First-principles data

Q: What does r2SCAN+D4 give for the (0 1 0) surface plane of ordered In$_{0.6}$Al$_{0.4}$P in Cm, no. 8 (8.1 Å thick film)?
A: The IP is 5.69 eV.